DFT results

Formula & Symmetry & Case & Functional & Remark & Result \\
\hline
Ta monomer on monolayer WS2 & - & no reaction with the surface & GGA-PBEsol & the same calculation in r2SCAN+rVV10 missed its lab check & energy gain on adsorption of an isolated atom, E(slab) + E(free atom) − E(adatom/slab) 2.78 eV \\
an isolated pair of neutral Li and Pb atoms & - & lowest electronic state found, relative to the separate atoms & scalar-relativistic Hartree-Fock & not checked against measurements; lacks spin-orbit coupling, which matters here & V(r = 1.3 Å) 14.36 eV; V(r = 1.4 Å) 10.12 eV; V(r = 1.5 Å) 7.074 eV; V(r = 1.6 Å) 4.826 eV; V(r = 1.8 Å) 1.922 eV; V(r = 2 Å) 0.351 eV \\
a free-standing (101) film of 6 cation layers cut from tetragonal (P42/nmc) HfO2 & - & indexed on a 3.6 × 3.6 × 5.2 Å cell, bare, doped with 1 Al for Hf and 1 interstitial H per 45 Å² cell, dopants in the outermost cation layer & r2SCAN+rVV10 & not checked against measurements; includes the doped film's leaving its phase & solution energy (corundum and H2O consumed, monoclinic HfO2 formed) -1.116 eV per Al; dopant-induced shift in the vacuum-level step ΔE_vac (dopant side minus far side) -2.78 eV \\
gas-phase reaction between MoO2Cl2 and H2 yielding the addition product MoH(O)(OH)Cl2 & - & - & r2SCAN-D4//ωB97X-D3(BJ) & not checked against measurements & ΔrH(298 K) 69.3 kJ mol⁻¹ \\
BiPh3 adsorbed on bare Cu(111) & - & coverage 0.67 per nm², reacted: split into BiC12H10 (on Cu) and C6H5 (on Cu), 1 Bi-C bond opened & rev-vdW-DF2 & the same calculation in r2SCAN+rVV10 missed its lab check; other products may be lower & energy of reactive adsorption from the gas phase, negative for exothermic adsorption -1.93 eV \\
amorphous In-Ga oxide (In:Ga = 3:1) & - & O atom (neighbours Ga at 1.84 Å (which has 4 O), In at 2.08 Å (5 O), In at 2.13 Å (5 O); 2.16 Å from the defect) at an O vacancy (charge +2; the missing O was bonded to 4 In; nearest metals In at 2.3 Å, In at 2.3 Å, In at 2.5 Å, In at 3.0 Å and In at 3.2 Å) & HSE06 ΔSCF on r2SCAN geometries & not checked against measurements; a learned potential made the glass; includes a lasting rearrangement of the glass; without the cell's charged background, about 0.2 eV higher per unit of positive charge & ΔEB(O 1s) with respect to the pristine-film O average 0.86 eV \\
alpha-Al2O3 & R-3c & Al vacancy defect, charge +1, spin 1, about C1 symmetry, nucleus: O with 4 Al at 1.86 to 1.99 Å, 2.3 Å from the atom with the most spin & PBEsol on HSE06 geometries & the state is in doubt & isotropic hyperfine parameter a for ¹⁷O -8.85 MHz; anisotropic part b of the ¹⁷O hyperfine interaction (A∥ = a_iso + 2b) -10.9 MHz; ¹⁷O quadrupole coupling constant 2.85 MHz; atomic spin population (Voronoi partitioning) 0.131 electrons \\
clean (110) surface of molybdenum & - & HfCl4 adsorbed on a full inhibitor layer of ethanol (bound by EtOH → C2H5O* + ½ H2; 5.9 per nm²), supercell area of 1.54 nm² & r2SCAN+rVV10 & not checked against measurements & adsorption energy of the intact molecule, negative when bound -0.41 eV \\
Ce-doped polar orthorhombic Hf0.5Zr0.5O2 (Pca2₁) with Ce on 12.5% of cation sites & - & single-domain (001) epitaxial film at 0% in-plane biaxial strain, single Hf14Zr14Ce4O64 SQS, 1 ∥ long axis, 3 ∥ polarization defined relative to the fluorite phase & GGA-PBEsol & not checked against measurements & d33,f (clamped film, out-of-plane) -4.15 pm/V \\
melt-quenched amorphous InGaZnO4 (quench rate 270 K/ps) & - & O atom (neighbours Ga at 1.83 Å (which has 4 O), Ga at 1.86 Å (3 O), Zn at 1.97 Å (4 O); 3.02 Å from the defect) at an O vacancy (charge 0; the missing O was bonded to 1 In, 1 Ga and 1 Zn; nearest metals Zn at 1.3 Å, Ga at 2.0 Å, In at 2.4 Å, Ga at 3.2 Å and Ga at 3.5 Å), 1 eV broadening applied, energy calibrant: measured ZnO peak & r2SCAN with half a core hole & such values missed their lab check; a learned potential made the glass & E_onset (O K-edge, σ = 0.25 Mb) 531.85 eV; normalized first moment of the O K-edge XAS spectrum over 528–548 eV 539.08 eV; 1st peak energy in O K-XANES (of 3 peaks) 532.6 eV; E_peak (O K-edge XAS, 2nd of 3 peaks) 537.1 eV; energy position of peak 3 of 3 in the O K-edge absorption spectrum 538.8 eV \\
orthorhombic Mo2NiB2 & - & r2SCAN-relaxed structure, a < b < c & LAK + Boltzmann transport with a constant mean free path & not checked against measurements & relative resistivity change in a transverse magnetic field (orbital effect, averaged over three axes, B times mean free path of 100 T nm) 2.8 %; relative resistivity change in a transverse magnetic field (orbital effect, averaged over three axes, B times mean free path of 1000 T nm) 67 %; longitudinal orbital MR (three-axis average, field × mean free path = 100 T nm) 1.3 %; longitudinal orbital MR (three-axis average, field × mean free path = 1000 T nm) 25 % \\
a-Si3N4 & - & reaction Si-N + H2S → Si-SH + H-N of one molecule with one Si-N bond, attack on the Si of an SiN4 unit at one 1.82 Å bond chosen for a low saddle point, leaving N shared by 3 Si at 90° and 134° to that bond & PBE0-D3(BJ) on r2SCAN+rVV10 geometries & barely checked against measurements; a learned potential made the glass; other bonds change too; probably about 0.2 eV too low, to judge by coupled cluster on molecules; the highest of 2 saddles & reaction barrier measured from the free molecule and the empty glass 2.84 eV \\